formula, symmetry, case, theory, calculated band gap [eV]
Zr3Ta2C5, C2/m, "(100) surface, 18.7 Å film", r²SCAN+SOC, 0.00